Computed values

We ran detailed balance with unit sticking on r²SCAN+rVV10//rev-vdW-DF2 on CO2 adsorbed on the (110) facet of Mo3Si with Si as the terminating layer (remark: the same calculation in rev-vdW-DF2 missed its lab check on binding energies) and found that its base-10 logarithm of the desorption rate constant in s⁻¹ at 200 °C is 11.7, its base-10 logarithm of the desorption rate constant in s⁻¹ at 300 °C is 12.6 and its base-10 logarithm of the desorption rate constant in s⁻¹ at 400 °C is 13.1.

We ran detailed balance with unit sticking on r²SCAN+rVV10//rev-vdW-DF2 on (CH3)3CNH2 adsorbed on Ni(111) (remark: the same calculation in rev-vdW-DF2 missed its lab check on binding energies) and found that its base-10 logarithm of the desorption rate constant in s⁻¹ at 200 °C is 3.5, its base-10 logarithm of the desorption rate constant in s⁻¹ at 300 °C is 5.9 and its base-10 logarithm of the desorption rate constant in s⁻¹ at 400 °C is 7.5.

We ran detailed balance with unit sticking on r²SCAN+rVV10//rev-vdW-DF2 on AlH2(iPr-amd) adsorbed on Cu(111) (iPr-amd: N,N'-diisopropylacetamidinate) (remark: the same calculation in rev-vdW-DF2 missed its lab check on binding energies; some starts fell apart, so it may be short-lived) and found that its base-10 logarithm of the desorption rate constant in s⁻¹ at 200 °C is -5.7, its base-10 logarithm of the desorption rate constant in s⁻¹ at 300 °C is -1.6 and its base-10 logarithm of the desorption rate constant in s⁻¹ at 400 °C is 1.3.

We ran detailed balance with unit sticking on rev-vdW-DF2 on TaF5 adsorbed on the (10-12) facet of TaSi2 with Si as the terminating layer (remark: this method missed its lab check on binding energies) and found that its base-10 logarithm of the desorption rate constant in s⁻¹ at 200 °C is 9.1, its base-10 logarithm of the desorption rate constant in s⁻¹ at 300 °C is 10.3 and its base-10 logarithm of the desorption rate constant in s⁻¹ at 400 °C is 11.0.

We ran detailed balance with unit sticking on r²SCAN+rVV10//rev-vdW-DF2 on SiI3N(C(CH3)(NCH(CH3)2))(CH(CH3)2) adsorbed on Ni-terminated δ-Ni2Si(100) (axes b < a < c) (remark: the same calculation in rev-vdW-DF2 missed its lab check on binding energies; a lower, chelated state may have been missed) and found that its base-10 logarithm of the desorption rate constant in s⁻¹ at 200 °C is -3.1, its base-10 logarithm of the desorption rate constant in s⁻¹ at 300 °C is 0.9 and its base-10 logarithm of the desorption rate constant in s⁻¹ at 400 °C is 3.7.

We ran detailed balance with unit sticking on RPBE//rev-vdW-DF2 on adsorbed Al(CH3)F2 on W(110) (remark: the same calculation in rev-vdW-DF2 missed its lab check on binding energies; some starts fell apart, so it may be short-lived) and found that its base-10 logarithm of the desorption rate constant in s⁻¹ at 200 °C is 6.2, its base-10 logarithm of the desorption rate constant in s⁻¹ at 300 °C is 8.1 and its base-10 logarithm of the desorption rate constant in s⁻¹ at 400 °C is 9.4.

We ran detailed balance with unit sticking on optB88-vdW//rev-vdW-DF2 on CH3NCH2 adsorbed on Al-terminated θ-CuAl2(001) (remark: the same calculation in rev-vdW-DF2 missed its lab check on binding energies) and found that its base-10 logarithm of the desorption rate constant in s⁻¹ at 200 °C is -7.4, its base-10 logarithm of the desorption rate constant in s⁻¹ at 300 °C is -3.0 and its base-10 logarithm of the desorption rate constant in s⁻¹ at 400 °C is 0.1.

When SiCl3OH on Si-terminated tetragonal WSi2(112) is calculated with detailed balance with unit sticking on optB88-vdW//rev-vdW-DF2 (remark: the same calculation in rev-vdW-DF2 missed its lab check on binding energies), the base-10 logarithm of the desorption rate constant in s⁻¹ at 200 °C is 10.8, the base-10 logarithm of the desorption rate constant in s⁻¹ at 300 °C is 11.8 and the base-10 logarithm of the desorption rate constant in s⁻¹ at 400 °C is 12.4.

We ran detailed balance with unit sticking on rev-vdW-DF2 on NH3 adsorbed on Si-terminated tetragonal MoSi2(112) (remark: this method missed its lab check on binding energies) and found that its base-10 logarithm of the desorption rate constant in s⁻¹ at 200 °C is 6.5, its base-10 logarithm of the desorption rate constant in s⁻¹ at 300 °C is 8.0 and its base-10 logarithm of the desorption rate constant in s⁻¹ at 400 °C is 9.0.

When AlH2(Me-amd) on Ru(0001) (Me-amd: N,N'-dimethylacetamidinate) is calculated with detailed balance with unit sticking on RPBE//rev-vdW-DF2 (remark: the same calculation in rev-vdW-DF2 missed its lab check on binding energies; some starts fell apart, so it may be short-lived), the base-10 logarithm of the desorption rate constant in s⁻¹ at 200 °C is -9.9, the base-10 logarithm of the desorption rate constant in s⁻¹ at 300 °C is -5.1 and the base-10 logarithm of the desorption rate constant in s⁻¹ at 400 °C is -1.9.

We ran detailed balance with unit sticking on r²SCAN+rVV10//rev-vdW-DF2 on AlH2(N(CH3)2) adsorbed on Al-terminated Al3Ti(110) (remark: the same calculation in rev-vdW-DF2 missed its lab check on binding energies; some starts fell apart, so it may be short-lived) and found that its base-10 logarithm of the desorption rate constant in s⁻¹ at 200 °C is -8.1, its base-10 logarithm of the desorption rate constant in s⁻¹ at 300 °C is -3.6 and its base-10 logarithm of the desorption rate constant in s⁻¹ at 400 °C is -0.4.

We ran detailed balance with unit sticking on optB88-vdW//rev-vdW-DF2 on C2H2 adsorbed on the Al/Co-terminated CoAl(110) surface (remark: the same calculation in rev-vdW-DF2 missed its lab check on binding energies) and found that its base-10 logarithm of the desorption rate constant in s⁻¹ at 200 °C is -13.3, its base-10 logarithm of the desorption rate constant in s⁻¹ at 300 °C is -8.0 and its base-10 logarithm of the desorption rate constant in s⁻¹ at 400 °C is -4.3.

When SiH3OH on the Ru/Si-terminated CsCl-type RuSi(110) surface is calculated with detailed balance with unit sticking on rev-vdW-DF2 (remark: this method missed its lab check on binding energies), the base-10 logarithm of the desorption rate constant in s⁻¹ at 200 °C is -1.3, the base-10 logarithm of the desorption rate constant in s⁻¹ at 300 °C is 1.9 and the base-10 logarithm of the desorption rate constant in s⁻¹ at 400 °C is 4.1.

When N2H4 adsorbed on Ir(211) is calculated with detailed balance with unit sticking on optB88-vdW//rev-vdW-DF2 (remark: the same calculation in rev-vdW-DF2 missed its lab check on binding energies), the base-10 logarithm of the desorption rate constant in s⁻¹ at 200 °C is -3.5, the base-10 logarithm of the desorption rate constant in s⁻¹ at 300 °C is 0.1 and the base-10 logarithm of the desorption rate constant in s⁻¹ at 400 °C is 2.5.

We ran detailed balance with unit sticking on rev-vdW-DF2 on CH3CCH adsorbed on Sc/Si-terminated ScSi(010) (axes c < a < b) (remark: this method missed its lab check on binding energies) and found that its base-10 logarithm of the desorption rate constant in s⁻¹ at 200 °C is -1.5, its base-10 logarithm of the desorption rate constant in s⁻¹ at 300 °C is 1.8 and its base-10 logarithm of the desorption rate constant in s⁻¹ at 400 °C is 4.1.

When SiF2 adsorbed on Mo(321) is calculated with detailed balance with unit sticking on rev-vdW-DF2 (remark: this method missed its lab check on binding energies), the base-10 logarithm of the desorption rate constant in s⁻¹ at 200 °C is -13.8, the base-10 logarithm of the desorption rate constant in s⁻¹ at 300 °C is -8.5 and the base-10 logarithm of the desorption rate constant in s⁻¹ at 400 °C is -4.8.

When Co(Me-amd)2 adsorbed on Si-terminated CoSi2(111) (Me-amd: N,N'-dimethylacetamidinate) is calculated with detailed balance with unit sticking on optB88-vdW//rev-vdW-DF2 (remark: the same calculation in rev-vdW-DF2 missed its lab check on binding energies), the base-10 logarithm of the desorption rate constant in s⁻¹ at 200 °C is -19.0, the base-10 logarithm of the desorption rate constant in s⁻¹ at 300 °C is -11.6 and the base-10 logarithm of the desorption rate constant in s⁻¹ at 400 °C is -6.5.

When adsorbed RhCl(CO)2 on Rh(211) is calculated with detailed balance with unit sticking on optB88-vdW//rev-vdW-DF2 (remark: the same calculation in rev-vdW-DF2 missed its lab check on binding energies; some starts fell apart, so it may be short-lived), the base-10 logarithm of the desorption rate constant in s⁻¹ at 200 °C is -27.6, the base-10 logarithm of the desorption rate constant in s⁻¹ at 300 °C is -19.8 and the base-10 logarithm of the desorption rate constant in s⁻¹ at 400 °C is -14.3.

We ran detailed balance with unit sticking on RPBE//rev-vdW-DF2 on AlCpCl2 adsorbed on Al-terminated Al3Ta(110) (remark: the same calculation in rev-vdW-DF2 missed its lab check on binding energies) and found that its base-10 logarithm of the desorption rate constant in s⁻¹ at 200 °C is 6.3, its base-10 logarithm of the desorption rate constant in s⁻¹ at 300 °C is 8.3 and its base-10 logarithm of the desorption rate constant in s⁻¹ at 400 °C is 9.6.

When NH3 on the Si-terminated (021) facet of TiSi2 in the C49 structure (axis convention a < c < b) is calculated with detailed balance with unit sticking on optB88-vdW//rev-vdW-DF2 (remark: the same calculation in rev-vdW-DF2 missed its lab check on binding energies), the base-10 logarithm of the desorption rate constant in s⁻¹ at 200 °C is 9.1, the base-10 logarithm of the desorption rate constant in s⁻¹ at 300 °C is 10.2 and the base-10 logarithm of the desorption rate constant in s⁻¹ at 400 °C is 11.0.

We ran detailed balance with unit sticking on r²SCAN+rVV10//rev-vdW-DF2 on Ni(tmeda)Cl2 adsorbed on Ni/Si-terminated NiSi(111) (tmeda: tetramethylethylenediamine) (remark: the same calculation in rev-vdW-DF2 missed its lab check on binding energies; may be bound too weakly, as this method favours another spin) and found that its base-10 logarithm of the desorption rate constant in s⁻¹ at 200 °C is -5.5, its base-10 logarithm of the desorption rate constant in s⁻¹ at 300 °C is -1.7 and its base-10 logarithm of the desorption rate constant in s⁻¹ at 400 °C is 1.0.

We ran detailed balance with unit sticking on rev-vdW-DF2 on AlH2(iPr-amd) adsorbed on Al/Ni-terminated NiAl(110) (iPr-amd: N,N'-diisopropylacetamidinate) (remark: this method missed its lab check on binding energies) and found that its base-10 logarithm of the desorption rate constant in s⁻¹ at 200 °C is -5.4, its base-10 logarithm of the desorption rate constant in s⁻¹ at 300 °C is -1.3 and its base-10 logarithm of the desorption rate constant in s⁻¹ at 400 °C is 1.6.

When SiBr2Cl2 adsorbed on the (10-12) facet of NbSi2 with Si as the terminating layer is calculated with detailed balance with unit sticking on r²SCAN+rVV10//rev-vdW-DF2 (remark: the same calculation in rev-vdW-DF2 missed its lab check on binding energies), the base-10 logarithm of the desorption rate constant in s⁻¹ at 200 °C is 12.5, the base-10 logarithm of the desorption rate constant in s⁻¹ at 300 °C is 13.2 and the base-10 logarithm of the desorption rate constant in s⁻¹ at 400 °C is 13.7.

We ran detailed balance with unit sticking on r²SCAN+rVV10//rev-vdW-DF2 on CH3I adsorbed on Si-terminated IrSi(011) (axes b < a < c) (remark: the same calculation in rev-vdW-DF2 missed its lab check on binding energies) and found that its base-10 logarithm of the desorption rate constant in s⁻¹ at 200 °C is 8.1, its base-10 logarithm of the desorption rate constant in s⁻¹ at 300 °C is 9.2 and its base-10 logarithm of the desorption rate constant in s⁻¹ at 400 °C is 10.0.

We ran detailed balance with unit sticking on rev-vdW-DF2 on AlBr3 adsorbed on Al/Sc-terminated Al3Sc(111) (remark: this method missed its lab check on binding energies) and found that its base-10 logarithm of the desorption rate constant in s⁻¹ at 200 °C is -4.7, its base-10 logarithm of the desorption rate constant in s⁻¹ at 300 °C is -1.1 and its base-10 logarithm of the desorption rate constant in s⁻¹ at 400 °C is 1.4.

When CH4 adsorbed on the N termination of epsilon-TaN(10-11) is calculated with detailed balance with unit sticking on rev-vdW-DF2 (remark: this method missed its lab check on binding energies), the base-10 logarithm of the desorption rate constant in s⁻¹ at 200 °C is 10.2, the base-10 logarithm of the desorption rate constant in s⁻¹ at 300 °C is 10.8 and the base-10 logarithm of the desorption rate constant in s⁻¹ at 400 °C is 11.2.

When Rh(Me-amd)(CO)2 adsorbed on Al/Rh-terminated RhAl(110) (Me-amd: N,N'-dimethylacetamidinate) is calculated with detailed balance with unit sticking on optB88-vdW//rev-vdW-DF2 (remark: the same calculation in rev-vdW-DF2 missed its lab check on binding energies), the base-10 logarithm of the desorption rate constant in s⁻¹ at 200 °C is -11.8, the base-10 logarithm of the desorption rate constant in s⁻¹ at 300 °C is -6.2 and the base-10 logarithm of the desorption rate constant in s⁻¹ at 400 °C is -2.4.

We ran detailed balance with unit sticking on rev-vdW-DF2 on cyclo[C(CHCH3)CHCHCHCH] adsorbed on Al/Ir-terminated IrAl(110) (remark: this method missed its lab check on binding energies) and found that its base-10 logarithm of the desorption rate constant in s⁻¹ at 200 °C is -6.3, its base-10 logarithm of the desorption rate constant in s⁻¹ at 300 °C is -1.9 and its base-10 logarithm of the desorption rate constant in s⁻¹ at 400 °C is 1.1.

When HMe-amd adsorbed on Al-terminated RuAl(100) (HMe-amd: N,N'-dimethylacetamidine) is calculated with detailed balance with unit sticking on rev-vdW-DF2 (remark: this method missed its lab check on binding energies), the base-10 logarithm of the desorption rate constant in s⁻¹ at 200 °C is -0.4, the base-10 logarithm of the desorption rate constant in s⁻¹ at 300 °C is 3.1 and the base-10 logarithm of the desorption rate constant in s⁻¹ at 400 °C is 5.6.

When TiCpCl3 adsorbed on Al-terminated γ-TiAl(110) is calculated with detailed balance with unit sticking on optB88-vdW//rev-vdW-DF2 (remark: the same calculation in rev-vdW-DF2 missed its lab check on binding energies), the base-10 logarithm of the desorption rate constant in s⁻¹ at 200 °C is 5.9, the base-10 logarithm of the desorption rate constant in s⁻¹ at 300 °C is 7.8 and the base-10 logarithm of the desorption rate constant in s⁻¹ at 400 °C is 9.0.

When CH3CH(CH3)CH3 on β-Mo2N(001) with both Mo and N atoms in the terminating layer is calculated with detailed balance with unit sticking on rev-vdW-DF2 (remark: this method missed its lab check on binding energies), the base-10 logarithm of the desorption rate constant in s⁻¹ at 200 °C is 10.1, the base-10 logarithm of the desorption rate constant in s⁻¹ at 300 °C is 11.0 and the base-10 logarithm of the desorption rate constant in s⁻¹ at 400 °C is 11.6.

When SiFI3 adsorbed on the (111) facet of NiSi2 with Si as the terminating layer is calculated with detailed balance with unit sticking on optB88-vdW//rev-vdW-DF2 (remark: the same calculation in rev-vdW-DF2 missed its lab check on binding energies), the base-10 logarithm of the desorption rate constant in s⁻¹ at 200 °C is 9.4, the base-10 logarithm of the desorption rate constant in s⁻¹ at 300 °C is 10.7 and the base-10 logarithm of the desorption rate constant in s⁻¹ at 400 °C is 11.6.